{"formula": "c-BAs", "xc": "DFT (r2SCAN)", "maximum phonon frequency [THz]": 22.2, "slow S-wave velocity VS2 averaged over propagation directions [km/s]": 4.81, "fast S-wave velocity VS1 averaged over propagation directions [km/s]": 5.27, "directionally averaged longitudinal sound velocity [km/s]": 7.94}
{"formula": "wurtzite GaN", "case": "N_Ga, charge +1, spin 1/2, about C3v symmetry, nucleus: N with 3 Ga at 1.87 Å, 2.5 Å from the atom with the most spin", "xc": "PBEsol on HSE06 geometries", "isotropic hyperfine parameter A_iso of ¹⁴N [MHz]": 28.3, "axial part b of the ¹⁴N hyperfine interaction (A∥ = a_iso + 2b) [MHz]": 10.2, "¹⁴N quadrupole coupling constant e²qQ/h [MHz]": -0.52, "spin density integrated over the atom's Voronoi cell [electrons]": 0.217}